Computed values

PbCr2Sn3O8(PO4)4 (space group P1) by r2SCAN+rVV10 -> net moment 0.00 μB per atom
Li4CaMg2Ge2N6 (space group No. 2) by r2SCAN meta-GGA -> bulk modulus 77 GPa
W7As2(001) surface (space group No. 139) by r2SCAN meta-GGA -> work function 4.39 eV
Cu17Mg7O24 (space group No. 25) by r2SCAN+U -> density 5.70 g/cm³, energy above competing phases 27 meV/atom
NbO(PO4) (space group No. 33), (110) slab by r2SCAN meta-GGA -> surface energy 1.06 J/m²
Pr3RhTe4(112) surface (space group No. 122) by r2SCAN+rVV10 -> surface energy 0.83 J/m²
Sc2CoGa (space group No. 123) by r2SCAN meta-GGA -> density 5.25 g/cm³, energy above competing phases -17 meV/atom, cohesive energy 4.44 eV/atom, states at Fermi level 0.40 per eV per atom
Y7MoSi8O28 (space group P1) by HSE06 hybrid DFT -> computed band gap 4.14 eV
GdCuO3 (space group No. 167) by HSE06 hybrid DFT -> volume 10.8 Å³ per atom
Ag20Bi3RuF32 (space group No. 121) by r2SCAN meta-GGA -> energy of formation -1.50 eV per atom
GdIn3Ga8F36 (space group No. 143) by r2SCAN meta-GGA -> shear modulus 33 GPa, Young's modulus 77 GPa
HfPt6Sn (space group No. 123) by r2SCAN meta-GGA -> net moment 0.00 μB per atom
PtAg2 (space group No. 194) by r2SCAN meta-GGA -> shear modulus 48 GPa, Young's modulus 130 GPa
Ba6Mg2Bi(11-20) surface (space group No. 189) by RPBE -> adsorption energy of N by RPBE -1.06 eV
TiV4W8Hg2 (space group No. 12) by r2SCAN meta-GGA -> energy of formation -0.07 eV per atom
Nb2OsAl3 (space group No. 194) by DFT-LDA -> density 8.43 g/cm³, energy above competing phases -2 meV/atom, states at Fermi level 0.54 per eV per atom
Ca2RuO6 (space group No. 136) by r2SCAN meta-GGA -> density 3.74 g/cm³, energy above competing phases 211 meV/atom, cohesive energy 4.82 eV/atom
Cu7RuV8O32(001) surface (space group No. 12) by r2SCAN meta-GGA -> surface energy 0.15 J/m²
CsTa3WSi8N16 (space group P-6m2) by r2SCAN meta-GGA -> shear modulus 50 GPa, Young's modulus 128 GPa
KCu2PO4 (space group No. 140) by HSE06 hybrid DFT -> net moment 0.00 μB per atom
ScHf2Pb2N2 (space group P2/m) by r2SCAN meta-GGA -> net moment 0.00 μB per atom
cubic Y2O3(111) surface by r2SCAN meta-GGA -> surface energy 1.07 J/m² [measured: Y2O3 (cubic, Ia-3): mean surface energy 1.66 J/m² (surface enthalpy)]
Zn3SbTe2(010) surface (space group No. 44) by r2SCAN+rVV10 -> work function 5.08 eV
Ag15Hg2Al15O32 (space group No. 8) by r2SCAN meta-GGA -> volume 11.3 Å³ per atom
ZnAl3SnAs5 (space group C222) by r2SCAN meta-GGA -> density 4.45 g/cm³, energy above competing phases 38 meV/atom, cohesive energy 3.43 eV/atom
BaGa2Te4 (space group No. 89) by r2SCAN+rVV10 -> bulk modulus 26 GPa
K2Pt2In(100) surface (space group No. 71) by RPBE (remark: relaxed again to a volume 11% larger than its try's) -> adsorption energy of O by RPBE 0.94 eV, adsorption energy of CO by RPBE -1.20 eV, adsorption energy of O less that of CO by RPBE 2.15 eV
BaPt3O4 (space group No. 223) by r2SCAN meta-GGA -> shear modulus 74 GPa, Young's modulus 196 GPa
Li2MoO4 (space group No. 227) by r2SCAN+U -> computed band gap 4.40 eV
Ti4BeGe5Sb2 (space group No. 38) by r2SCAN meta-GGA -> volume 16.9 Å³ per atom
Cd4TeSe3 (space group I-42m) by r2SCAN meta-GGA -> density 5.58 g/cm³, energy above competing phases 8 meV/atom, cohesive energy 2.48 eV/atom
GdCu11AlNb3O16 (space group No. 1) by r2SCAN meta-GGA (remark: the magnetic order is undecided) -> net moment 0.22 μB per atom